First-principles data

reduced-density amorphous InGaZnO4 (ρ = 5.53 g cm⁻³), In atom (bonded to 5 O and 1 H; to 6 O without the defect; 1.92 Å from the defect) at an O vacancy holding two H (charge 0; as two H on metals; the missing O was bonded to 4 In; nearest metals In at 2.1 Å, In at 2.3 Å, In at 2.3 Å, In at 2.5 Å and Zn at 3.5 Å)
functional: LAK on r²SCAN geometries
remark: such values missed their lab check, which had only other elements; a learned potential made the glass; the structure isn't a minimum in HSE06
quadrupole coupling constant C_Q of ¹¹⁵In: 139 MHz